We ran DFT (r2SCAN) on hexagonal MnFeP (10-10) and found that its surface energy is 1.83 J m-2.
We ran DFT (r2SCAN) on the (112) surface of HfPt2 in I4/mmm and found that its surface energy is 1.75 J m-2.
We ran DFT (r2SCAN) on monoclinic ordered OsGe0.5Si0.5 (11-1) in #4 (remark: may be polar) and found that its surface energy is 2.19 J m-2.
We ran DFT (r2SCAN) on the (0001) surface of CaY7Ag2GeSi6As3 in R3m and found that its surface energy is 1.38 J m-2.
We ran DFT (r2SCAN) on hexagonal AlRhO3 (10-11) in #194 and found that its surface energy is 2.48 J m-2.
When orthorhombic Na3NbSe4 (010) in #43 is calculated with r²SCAN+rVV10, the surface energy is 0.34 J m-2.
We ran DFT (r2SCAN) on tetragonal Mg5O4Te (001) in #113 and found that its surface energy is 0.04 J m-2.
We ran DFT (r2SCAN) on rhombohedral MnFe6Co (0001) in #166 and found that its surface energy is 2.64 J m-2.
When tetragonal PtCu (102) in #123 is calculated with DFT (r2SCAN), the surface energy is 1.90 J m-2.
When the (101) surface of LuTi8O6 in P2/m is calculated with DFT (r2SCAN), the surface energy is 1.61 J m-2.
When hexagonal HfTi2AlC2 (20-21) in #194 is calculated with DFT (r2SCAN), the surface energy is 2.22 J m-2.
When tetragonal NbAs (107) in #109 is calculated with r²SCAN+rVV10, the surface energy is 2.32 J m-2.
When the (11-1) surface of Cs4ZnSe3 in P-1 is calculated with r²SCAN+rVV10 (remark: perhaps lowered by a distortion), the surface energy is 0.25 J m-2.
When tetragonal Cu4Ga3AlTe8 (110) in #81 is calculated with r²SCAN+rVV10, the surface energy is 0.58 J m-2.
We ran DFT (r2SCAN) on the (100) surface of MgZr2Cu2 in P4/mbm and found that its surface energy is 1.78 J m-2.
We ran DFT (r2SCAN) on tetragonal La3Cu2Sb4 (101) in #122 and found that its surface energy is 0.82 J m-2.